{"formula": "cubic double perovskite BiBaO3", "xc": "DFT (r2SCAN)", "remark": "doubtful: it includes the strain energy of another functional's geometry", "total-energy difference E − E_C2/m [meV/atom]": 21.45}